Computed values

[HSE06 on r²SCAN geometries] amorphous indium zinc oxide with an atomic In:Zn ratio of 5:1, O atom (neighbours In at 2.17 Å (which has 4 O), In at 2.18 Å (5 O), In at 2.19 Å (6 O), In at 2.33 Å (6 O); 3.61 Å from the defect) at an O vacancy holding two H (charge 0; as two H on metals; the missing O was bonded to 2 In and 1 Zn; nearest metals Zn at 1.9 Å, In at 2.2 Å, In at 2.4 Å, Zn at 3.2 Å and In at 3.4 Å) (remark: such values missed their lab check; a learned potential made the glass; the structure isn't a minimum in HSE06): ¹⁷O C_Q = 2.42 MHz, EFG asymmetry parameter η = 0.64
[PBE0-D3(BJ)/SMD//B3LYP-D4] aqueous cleavage of the Sn-O bond of Sn(OH)3-OIn(OH)2(H2O) (a cluster model of an oxide of In, Ga, Zn or Sn, such as IGZO or ITO) by oxalic acid, extra explicit waters: 3, etchant: 1 M, path: new group binds to the metal first (remark: this method missed its lab check; the metal has fewer neighbors than in many solids, so may react far more easily than its film; the metal may hold too few waters; ωB97M-V's barriers on metals are below measured ones; forms with a further bridge, which can be much lower, were left out): ΔG‡(25 °C, largest rise from reactants or any earlier minimum) = 71.0 kJ mol⁻¹, log10 of the Eyring rate constant per bond (s⁻¹) at 25 °C and 1 M etchant = 0.4
[HSE06 on r²SCAN geometries] In-Ga-Zn oxide (amorphous, 3:1:2 metal atomic ratio), In atom (bonded to 5 O; 3.17 Å from the defect) at interstitial H (charge -1; as a hydroxyl; nearest metals Ga at 2.3 Å, In at 2.6 Å, In at 2.8 Å, In at 2.8 Å and Ga at 3.0 Å) (remark: such values missed their lab check, which had only other elements; a learned potential made the glass; it may ionize in a larger cell; metals trap two of the electrons, and in HSE06 such forms are almost never as stable as charge +1): quadrupole coupling constant C_Q of ¹¹⁵In = -266 MHz
[HSE06+rVV10 on r²SCAN+rVV10 geometries] one Sr atom on free-standing monolayer 1T-ZrS2 with two S vacancies, one in each face and as close as they can be, where it lands, in a periodic sheet of 46 atoms (remark: the spin state depends on the k-mesh): HOMO energy relative to the vacuum level on the atom's side = -4.18 eV, ε_LUMO relative to E_vac on the atom's side = -3.79 eV
[r²SCAN] NiSi2 [Fm-3m, cubic], CaF2-type, under pure shear stress on (001) along [110] (remark: not checked against measurements; approximate; only a few wavevectors were tested): ideal strength (true stress, limited by elastic instability) = 19.0 GPa, γ_eng at first instability = 31.2 %
[r²SCAN+rVV10] interstitial H inside the layer in free-standing monolayer 1T-HfSe2 (remark: a shallow level, mostly set by the cell's size; depends on the cell's size; the same atoms are lower as another defect; such values missed their lab check): ε(-1/0) − Ev = 0.17 eV, Ec − ε(-1/0) = 0.78 eV, Fermi-level position of the 0/-1 charge-state transition, with the vacuum level as zero = -5.73 eV
[r²SCAN on r²SCAN+rVV10 geometries] a free-standing (101) film of 5 cation layers cut from tetragonal (P42/nmc) HfO2, indexed on a 3.6 × 3.6 × 5.2 Å cell, with 4 × (O replaced by 2 F) on each face per 45 Å² cell (remark: not checked against measurements; it may have no barrier to the lower form; only metastable): absolute electrostatic potential energy difference between the vacuum regions on either side of the slab = 0.02 eV
[HSE] 4H-CSi, defect pair of antisite carbon on the silicon sublattice and substitutional scandium on the silicon site, lowest-energy configuration for each charge state (remark: not checked against measurements): E_f(strained) − E_f(unstrained) for q = +1 at EF = E_VBM, hydrostatic ΔV/V0 = -1.5% = -14 meV, E_f(strained) − E_f(unstrained) for q = +1 at EF = E_VBM, hydrostatic ΔV/V0 = +1.5% = 4 meV, change in defect formation energy at -2% biaxial strain in the (001) plane for charge state +1, with the Fermi level at the VBM = 62 meV, strain-induced shift in formation energy for the lowest-energy defect orientation, uniaxial stress along [100], -1% strain, q = +1, EF = E_VBM = 29 meV, strain-induced shift in formation energy for the lowest-energy defect orientation, uniaxial stress along [100], +1% strain, q = +1, EF = E_VBM = -6 meV
[r²SCAN] rhombohedral BaTiO3 [R3m], Ru on Ba's site: distance between Ru and its nearest neighbor O in the 0 charge state = 1.97 Å, distance of the Ru atom from the lattice site, charge 0 = 1.06 Å, distance between Ru and its nearest neighbor O in the -1 charge state = 2.02 Å, distance of the Ru atom from the lattice site, charge -1 = 1.62 Å, distance between Ru and its nearest neighbor O in the -2 charge state = 2.08 Å, distance of the Ru atom from the lattice site, charge -2 = 1.73 Å
[r²SCAN+rVV10] initially bare rutile SnO2(110), after adsorbing 1.6 HF per nm², 1.29 nm² cell (remark: sensitive to the slab's thickness): broken backbonds per supercell = 0
[G0W0 from r²SCAN + r²SCAN relaxation energies] zinc-blende SZn [F-43m, cubic], molybdenum interstitial (remark: a lower state may be missing; less sure for a partly filled d or f shell; the host's gap may be too narrow; not converged with the cell's size; not checked against measurements): ε(0/+1) − Ev = 2.83 eV
[transition-state theory on r²SCAN+rVV10] WO3 in the amorphous state, reaction W-O + NH3 → W-NH2 + H-O of one molecule with one W-O bond, one site chosen for a low-lying TS, d(W–O) = 1.94 Å, ∠W–O–W = 105°, 5 O on the attacked W, 2 W on the leaving O (remark: not checked against measurements; a learned potential made the glass; other bonds change too; its cells are open ones, with large voids; the search is unsure in glasses with a metal; counted from a lower form of the glass; no tunnelling or back reaction): log10 of the number of reactions per bond per second at 400 °C when equilibrated with the gas at 1 bar = 5.0, log10 of the number of reactions per bond per second at 900 °C when equilibrated with the gas at 1 bar = 7.6